{"compound": "MnHfSb2O8", "space_group": "Cmmm", "method": "r2SCAN+U", "remark": "without LO-TO splitting", "top zone-centre optical mode [cm⁻¹]": 792}